Calculated properties

| Crystal | Symmetry | Theory | Result |
|---|---|---|---|
| CaCm2Te4 | P2/m | r2SCAN+rVV10 | E_above_hull 39 meV/atom; E_coh per atom 4.56 eV per atom; mass per unit volume 7.02 g/cm³; M_tot 0.00 μB per formula unit; spin-orbit-corrected formation energy per atom -1.606 eV per atom |
| Pt5InAs | P4/mmm | HSE06 | calculated band gap 0.00 eV |